Calculated properties

We ran MACE-MPA-0 (machine-learned potential) on trigonal IrAgCu₂Co₄ (space group P3m1) and found that its average volume per atom is 13.4 A^3/atom.
When orthorhombic tridymite (SiO₂) (space group C222₁) is calculated with rev-vdW-DF2 (remark: doubtful), the harmonic mean of the directional hole effective masses is 2.458 mₑ.